At the DFT (LDA) level, Ge2HfSiO8 (Pmmm) shows a m$_{e}$* of 0.38 m₀.
According to DFT (LDA), YIn$_{3}$AlN$_{5}$ (Imm2) has a m$_{e}$* of 0.10 m₀.
According to OFR2, CO2-III (Cmce) (at 2 GPa) has a m$_{e}$* of 0.72 m₀.
At the DFT-PBEsol level, Rb$_{2}$HfClBr$_{5}$ (I4mm) (remark: doubtful) shows a m$_{e}$* of 1.20 m₀.
According to HSE06+D3(BJ), CH$_{2}$ClI (Pna2$_{1}$) (P = 4 GPa) has a m$_{e}$* of 1.07 m₀.
At the DFT-PBEsol level, gamma-PbGe$_{4}$O$_{9}$ (+2.4% uniaxial deformation along [100]) shows a m$_{e}$* of 1.41 m₀.
At the DFT-HSE06 level, Pb$_{2}$Zn$_{2}$S$_{3}$Te (Amm2) shows a m$_{e}$* of 0.45 m₀.
According to DFT-r2SCAN, CoMn$_{2}$NbO$_{6}$ (P1) (remark: doubtful) has a m$_{e}$* of 2.61 m₀.